DFT results

Formula; Symmetry; Case; Theory; Remark; Formation energy [eV atom⁻¹]; observed
ordered HgSe₀.₄Te₀.₆; R3m, rhombohedral; -; PET-MAD-S 1.6 (machine-learned potential); -; -0.2; -
Nb₄NiSi; P4/mcc, tetragonal; -; GGA-PBEsol; -; -0.4; -
ordered HgTe₀.₅S₀.₅; Imma, orthorhombic; -; PET-MAD-S 1.6 (machine-learned potential); -; -0.1; -
ZnCl₂; -; two-dimensional crystal; SCAN; -; -1.3; -
FeBNP; P-6m2, hexagonal; -; SCAN; "not the ground state; doubtful: it includes the strain energy of another functional's geometry"; 0.3; -
MgCd2ZnO4; Pm; -; r2SCAN meta-GGA; -; -1.7; -
AlCu; R-3m, rhombohedral; -; GGA-PBEsol; doubtful: it includes the strain energy of another functional's geometry; -0.1; AlCu (C2/m): formation enthalpy = -9.8 kcal/mol (298 K)
CoAl; R-3m, rhombohedral; -; GGA-PBE; -; -0.2; CoAl (Pm-3m): formation enthalpy = -26.4 kcal/mol (298 K)
Si₇Ge₃Sn₄; Imm2, orthorhombic; -; PET-OMat-S (machine-learned potential); -; 0.1; -
HfWO5; Pm; -; GGA-PBE; doubtful: it includes the strain energy of another functional's geometry; -2.6; -
Sc₂O₂S; I4/mmm, tetragonal; -; GGA-PBE; -; -2.9; Sc2O2S (hexagonal, P63/mmc): formation enthalpy = -1828 kJ/mol (298 K)
Al₂Se₃; P6₁, hexagonal; -; PET-OMat-S (machine-learned potential); -; -0.8; Al2Se3 (phase not stated): formation enthalpy = -135 kcal/mol (298 K)
ZnSnO₃; Ibam, orthorhombic; -; MACE-MPA-0 (machine-learned potential); -; -1.5; -
Sr2HfZrO6; P4/mcc; -; GGA-PBEsol; doubtful: it includes the strain energy of another functional's geometry; -3.4; -
ordered Zr₀.₈Hf₀.₂Se₂; Immm, orthorhombic; -; r2SCAN meta-GGA; -; -1.2; -
Cs₂LiGaCl₆; Fm-3m, cubic; -; AM05; doubtful: it includes the strain energy of another functional's geometry; -1.6; -